We ran transition-state theory on PBEsol with r²SCAN+rVV10's prefactor on a single Pt adatom on W(100) (remark: the same calculation in r2SCAN+rVV10 missed its lab check on barriers) and found that its site-to-site jump frequency per path along the second-easiest direction at 25 °C is 1.6e-06 s⁻¹, its site-to-site jump frequency per path along the second-easiest direction at 100 °C is 0.0067 s⁻¹, its site-to-site jump frequency per path along the second-easiest direction at 250 °C is 88 s⁻¹ and its site-to-site jump frequency per path along the second-easiest direction at 400 °C is 17000 s⁻¹.
When near-interface oxygen vacancy in a-La2O3/a-SiO2 (2.4 Å into the amorphous La2O3 from interface 1) is calculated with hybrid DFT (HSE06) (remark: one site in one model; shallow levels aren't counted; a charge that is stable in HSE06 wasn't tried in r2SCAN; a lower structure may be missing; a broken-symmetry spin state), the stable charge state at the a-La2O3 VBM is 2 e and the q(E_F = E_CBM), a-La2O3 is -2 e.
We ran PBEsol on HSE06 geometries on the Ga-Co pair (Ga(Si)–Co(i)) in diamond cubic elemental silicon (#227) (charge 0, spin 1, about C3v symmetry, nucleus: Si with 3 Si at 2.35 to 2.36 Å, 1 Ga at 2.45 Å and 1 Co at 2.72 Å, 2.72 Å from the atom with the most spin, mean of 3 alike) and found that its net spin within the atom's Voronoi cell is 0.038 electrons.
We ran ωB97X-D3(BJ) on the gas-phase oxidative addition Ir(Me-amd)(CO)2 + N2H4 → Ir(Me-amd)(NH2)2(CO)2 (Me-amd: N,N'-dimethylacetamidinate) and found that its entropy of reaction at 298 K and 1 bar is -173.7 J/(mol K) and its vibrational zero-point term in Δ_rH is -0.8 kJ mol⁻¹.
When a free-standing (010) slab, 0.52 nm thick, of orthorhombic palladium monosilicide (#62) (3 atomic layers, 300 K, current along [100]) is calculated with DFT (r2SCAN) (remark: not checked against measurements), the ballistic-limit G/W (chemical potential shift Δμ = -0.2 eV) is 2.12 G₀/nm, the ballistic-limit G/W (chemical potential shift Δμ = -0.1 eV) is 2.31 G₀/nm, the ballistic-limit G/W (chemical potential shift Δμ = +0.1 eV) is 2.93 G₀/nm and the ballistic-limit G/W (chemical potential shift Δμ = +0.2 eV) is 3.48 G₀/nm.
When SiH4(ads) → SiH3(ads) + H(ads) on Si-terminated NiSi2(111), CH2CHCH2-precovered at 5.2 nm⁻² (1.15 nm² cell) is calculated with harmonic transition-state theory on rev-vdW-DF2 (remark: this method missed its lab check on clean surfaces' barriers; the layer has a lower arrangement that the search missed; the surface itself rearranges; the search may have missed a lower arrangement of the layer), the log10(s_r) at 300 °C, with s_r the reactive sticking coefficient without blocking by the layer is -13.2.
When a freestanding [100]-oriented nanowire, 1.3 nm in diameter, of orthorhombic hafnium disilicide (#63) (30 atoms per repeat, as Hf10Si20, 300 K, current along the wire) is calculated with PBEsol on rescaled r²SCAN geometries (remark: not checked against measurements; partly reconstructed from the ideal cut), the ballistic conductance G_b is 4.26 G₀, the conductance per unit cross-section in the ballistic limit is 0.252 ×10¹⁵ S/m², the specific ballistic conductance (G/A) divided by its bulk value is 0.671 and the σ/σ_bulk (same constant τ) is 0.242.
We ran HSE06+rVV10 on r²SCAN+rVV10 geometries on one Ga atom on a free-standing graphene membrane with a F-terminated nanopore made by removing one six-membered ring, with 6 rim atoms bearing one F each (remark: the same calculation in r2SCAN+rVV10 missed its lab check; a lower state that displaces an atom of the sheet isn't counted) and found that its depth of the deepest binding site below the free-atom energy (positive if bound) is 0.86 eV and its ΔE at the most stable site, relative to an adatom on the defect-free sheet is 0.14 eV.
We ran r²SCAN + one-dimensional multiphonon theory with HSE06 coupling on the Mg-N pair (Mg(Zn)–N(O)) in monoclinic indium gallium zinc oxide (#10) (with its cations ordered, on the O site with 2 Ga + 2 Zn neighbours at a mean 2.03 Å, net spin 1 μB at charge +2 and 0 μB at charge +1, in a metastable form at charge +2) (remark: one charge is never the lowest (negative U); the pair isn't bound at some charges; from an extrapolated curve; other routes probably dominate; depends on where the coupling is taken; such values missed their lab check badly, and real capture can be far faster) and found that its electron capture cross section by direct multiphonon emission at 300 K for the defect in charge state +2 is 2e-15 cm².
We ran ωB97M-V/SMD//B3LYP-D4 on Si–O bond cleavage in Si(OSiH3)(OH)2-OSiH3 (a cluster model of SiO2) by F⁻ in aqueous solution (4 further explicit waters, etchant at 1 mol/L, associative path) (remark: this method missed its lab check; the change with temperature is unreliable) and found that its maximum Gibbs energy rise from the reactants or any minimum to a later transition state at 80 °C is 71.6 kJ mol⁻¹ and its log10 k (Eyring, per bond, k in s⁻¹, 80 °C, 1 M etchant) is 2.3.
We ran (RPA+rSE)@PBEsol//r²SCAN+rVV10 on the reaction O(surface) + 2 HF(g) → 2 F(surface) + H2O(g) on rearranged form of fluorinated α-Al2O3(1-102), with terminal F and bridging F, after replacing 1.6 O per nm² by 2 F each (1.22 nm² cell) (remark: not checked against measurements; a rebuilt layer, which a real surface needn't reach) and found that its avg. reaction energy, zero to current coverage is -1.98 eV.
We ran DFT (r2SCAN) on a Zn atom (bonded to 5 O; to 4 O without the defect; 3.74 Å from the defect) at interstitial H (charge -1; as a hydroxyl; nearest metals Zn at 2.4 Å, Ga at 2.4 Å, Zn at 2.5 Å, Zn at 2.7 Å and Zn at 2.7 Å) in amorphous Ga-Zn oxide (Ga:Zn = 1:5) (remark: not checked against measurements; a learned potential made the glass; metals trap two of the electrons, and in HSE06 such forms are almost never as stable as charge +1; includes a lasting rearrangement of the glass; without the cell's charged background, about 0.2 eV higher per unit of positive charge; with the core hole its sign may differ) and found that its Zn 1s binding energy shift in the initial-state approximation, relative to the Zn mean in the pristine film is -0.10 eV and its initial-state Zn 1s core-level binding energy shift relative to the same atom in the defect-free structure is -0.24 eV.
We ran PBEsol ΔSCF on r²SCAN+rVV10 geometries on a C atom (in C4H12NSi; bonded to 3 H and C; one of 2 alike) of the adsorbed product of the step O-H* + SiH2(NEt2)2 → O-SiH2(NEt2)* + HNEt2 on OH-terminated bixbyite In2O3(111) with a bridging OH density of 3.4 nm⁻² (coverage 0.56 per nm²) (remark: its lab check passed, but had no case like this; the product may have lower forms) and found that its binding energy E_b of the carbon 1s level with respect to the vacuum level of the surface without adsorbates (calibrated to one measured line) is 289.08 eV.
We ran r²SCAN+rVV10 on a top Mn atom (originally bonded to 5 Cl) carrying 2 CH3CN on MnCl2(10-14) slab (1.58 nm² cell) (remark: a state may be metastable) and found that its atomic charge of Mn from Bader analysis is 1.50 e, its combined Bader charge of the ligands is 0.06 e, its outward relaxation of the Mn atom is 0.31 angstrom, its shortest manganese–surface bond length is 2.44 angstrom and its number of surface atoms still bonded to the Mn atom is 4.
We ran rev-vdW-DF2 on Pd_Ti in C49-TiSi2(021) (Si termination, site depth 4.2 Å) (axes a < c < b) (remark: the real surface would probably be partly covered by its own adatoms) and found that its vertical position of Pd above the clean surface's outermost atoms is -4.50 angstrom, its Pd off-centering distance is 0.34 angstrom, its closest palladium–silicon contact distance is 2.45 angstrom, its AIM atomic charge q_Pd is -0.65 e and its greatest distance moved by a host atom is 0.13 angstrom.
When the B-Hf pair (B(Si)–Hf(Si)) in α-quartz silicon(IV) oxide (charge 0, spin 1/2, about C1 symmetry, nucleus: Si with 4 O at 1.61 to 1.63 Å, 3.89 Å from the atom with the most spin) is calculated with hybrid DFT (HSE06) (remark: the isotropic part lacks core polarization), the ²⁹Si principal hyperfine coupling constant (smallest in magnitude) is 1.09 MHz, the intermediate-magnitude principal value of the ²⁹Si hyperfine tensor is 1.56 MHz and the ²⁹Si A-tensor eigenvalue of greatest magnitude is 1.58 MHz.
When a C atom (bonded to H, N and 2 C; one of 2 alike) of intact adsorbed SiH3(NiPr2) on bare cubic TaN(100), distorted (coverage 0.65 per nm²) is calculated with r²SCAN ΔSCF on r²SCAN+rVV10 geometries (remark: its lab check passed, but had no case like this; the thin slab distorts; the surface is metastable, as it has a lower form; the slab is probably too thin, so it may be 0.4 eV off; at best metastable, as a reacted form is lower; the hole is probably overscreened in this small cell), the C 1s core-level binding energy relative to E_F (calibrated against one experimental peak) is 286.62 eV.
We ran hybrid DFT (HSE06) on F on O's site next to F on O's site in HfO2 (Pca21) (charge +1, spin 1/2, on the O site with 3 Hf at a mean 2.10 Å and the O site with 3 Hf at a mean 2.10 Å, about C1 symmetry, nucleus: Hf with 7 O at 2.04 to 2.27 Å, 5.8 Å from the atom with the most spin) (remark: hardly checked against measurements for such a metal; this charge is never the stable one; the electron may be partly the host's own; the orbital term is left out, and may be large; the isotropic part lacks core polarization) and found that its principal component of A(¹⁷⁷Hf) with the smallest absolute value is 13.6 MHz, its ¹⁷⁷Hf principal hyperfine coupling constant (middle by magnitude) is 13.9 MHz and its largest-magnitude principal value of the ¹⁷⁷Hf hyperfine tensor is 15.0 MHz.
When rhombohedral lithium metatantalate (#161) (LiNbO3-type structure, in biaxial tension in (11-20), equal strains in the plane, free along its normal) is calculated with DFT (PBEsol) (remark: the structure may change to another form before the highest stress; past the first instability in r2SCAN), the mean in-plane true stress σ_∥ (biaxial ε = 12.2%) is 15.8 GPa, the mean in-plane true stress σ_∥ (biaxial ε = 12.5%) is 15.8 GPa, the mean in-plane true stress σ_∥ (biaxial ε = 13%) is 16.0 GPa, the mean in-plane true stress σ_∥ (biaxial ε = 14%) is 16.3 GPa, the mean in-plane true stress σ_∥ (biaxial ε = 15%) is 16.4 GPa and the mean in-plane true stress σ_∥ (biaxial ε = 16%) is 16.3 GPa.
We ran DFT (r2SCAN) on one excess Hf atom in hexagonal N6Ta5 (#193) (having taken the site of one Ta, which it pushed off) and found that its QTAIM atomic charge q(Hf) is 2.33 e, its magnetic moment on the Hf atom is 0 μ_B, its relaxation volume is 10.8 Å³ and its d_min(Hf-N) is 2.10 angstrom.
When an In atom (bonded to 6 O and 1 H; to 6 O without the defect; 2.06 Å from the defect) at an O vacancy holding one H (charge +1; as H on metal; the missing O was bonded to 3 In and 1 Zn; nearest metals In at 1.8 Å, In at 2.0 Å, Zn at 2.2 Å, In at 2.4 Å and In at 3.4 Å) in amorphous In-Zn-O with In:Zn = 5:1 is calculated with DFT (r2SCAN) (remark: not checked against measurements; a learned potential made the glass; includes a lasting rearrangement of the glass; without the cell's charged background, about 0.2 eV higher per unit of positive charge; with the core hole its sign may differ), the In 1s binding energy shift in the initial-state approximation, relative to the In mean in the pristine film is 0.24 eV and the initial-state In 1s core-level binding energy shift relative to the same atom in the defect-free structure is 0.33 eV.
When the Si-Ti pair (Si(C)–Ti(Si)) in 4H-carborundum (#186) (4H polytype, charge +3, Cs symmetry, local vibrational mode: the 6th highest of 6, mostly of atoms other than the defect's Si, in a phonon gap) is calculated with DFT (r2SCAN) (remark: its lab check passed, but had no case like this; the ground state's spin is unsure), the harmonic vibrational wavenumber is 647 cm⁻¹.
We ran PBEsol on HSE06 geometries on the Bi-C pair (Bi(Ge)–C(Ge)) in diamond-cubic germanium (#227) (at the measured lattice, charge 0, spin 1/2, about C3v symmetry) and found that its total spin population on the Bi atoms is 0.06 electrons, its total spin population on the C atoms is 0.23 electrons and its total spin population on the Ge atoms is 0.71 electrons.
When an O dangling bond (backed by one Si) with added OH near the interface of SiO2 on Si(001) (model 2) (3.8 Å into the amorphous SiO2 from interface 2) is calculated with hybrid DFT (HSE06) (remark: one site in one model), the total spin magnetisation in charge state 0 is 0.00 μ_B.
We ran rev-vdW-DF2 on the reaction CO* → C* + O* on Rh(211) precovered with 9.4 CO per nm² (1.07 nm² cell) (remark: not checked against measurements) and found that its reaction energy relative to isolated adsorbed species, without coadsorbate interactions is 1.00 eV.
When the gas-phase reaction Cu(iPr-amd)2 → Cu(iPr-amd) + iPr-amd (iPr-amd: N,N'-diisopropylacetamidinato) is calculated with a collision-limit estimate on ωB97M(2)//PBE0-D3(BJ) (remark: not checked against measurements), the log10 of the upper-bound first-order rate constant (s⁻¹) in the high-pressure limit at 300 °C is -2.0 and the log10 of the upper-bound first-order rate constant (s⁻¹) in the high-pressure limit at 400 °C is 1.4.
When the reaction Ru(CH2CHCH2)2(cod)* → Ru(CH2CHCH2)(CH2CCH2)(cod)* + H* on Ru(0001) precovered with 10.1 H per nm² (1.59 nm² cell, cod: 1,5-cyclooctadiene) is calculated with harmonic transition-state theory on r²SCAN+rVV10//rev-vdW-DF2 (remark: the same calculation in rev-vdW-DF2 missed its lab check on clean surfaces' barriers; the search may have missed a lower arrangement of the layer; may be too fast, as any rise to the separated fragments isn't counted), the lg(k_fwd/s⁻¹) at 200 °C is 5.5, the lg(k_fwd/s⁻¹) at 300 °C is 6.8 and the lg(k_fwd/s⁻¹) at 400 °C is 7.7.
We ran r²SCAN+rVV10 on monoclinic (P21/c) HfO2 with Sr on 6.25% of the cation sites and compensating vacancies on 3.12% of the O sites (clamped to the polar phase's (111) plane at +2% biaxial strain, in its own lowest orientation, one quasi-random Hf30Sr2O62 cell) and found that its mean of the two in-plane normal stresses (positive in tension) is -2.4 GPa.
When a top Hf atom (originally bonded to 6 F) carrying 1 C2H5 (the surface has 1 F fewer) on HfF4(-111) slab (1.78 nm² cell) is calculated with r²SCAN+rVV10, the atomic charge of Hf from Bader analysis is 2.75 e, the combined Bader charge of the ligands is -0.48 e, the outward relaxation of the Hf atom is 0.02 angstrom, the shortest hafnium–surface bond length is 2.07 angstrom and the number of surface atoms still bonded to the Hf atom is 4.
When a Gd-on-Ce substitution (Gd(Ce)) in ceria (ceric oxide) (#225) is calculated with r²SCAN with HSE06 band edges (remark: this method missed its lab check), the maximum stable charge state is 2 e and the lower end of the stable charge-state range is -1 e.
When the reaction Si-H + HBr → Si-Br + H2 of one molecule with one Si-H bond in hydrogenated amorphous silicon, with 10% H (modelled as H12Si108) (at one 1.49 Å bond picked for a low transition state, with the attacked Si bonded to H at 1.49, Si at 2.32, Si at 2.32 and Si at 2.35 Å, and the leaving H to 1 Si) is calculated with r²SCAN on r²SCAN+rVV10 geometries (remark: the same calculation in r2SCAN+rVV10 missed its lab check on reaction energies; a learned potential made the glass; some cells of the glass have a lower form), the reaction energy (relative to the gas-phase molecule and pristine glass, by-product in the gas phase, negative if exothermic) is -0.18 eV.
When a vanadium-on-Ti substitution in rutile titanium(IV) oxide (charge 0, spin 1/2, about C2v symmetry, nucleus: O with 3 Ti at 1.93 to 2.00 Å, 5.45 Å from the atom with the most spin, mean of 4 alike) is calculated with hybrid DFT (HSE06) (remark: its structure isn't quite that of the measured centre; the sign means little, as η is near 1), the C_Q(¹⁷O) is 1.65 MHz and the η_EFG is 0.91.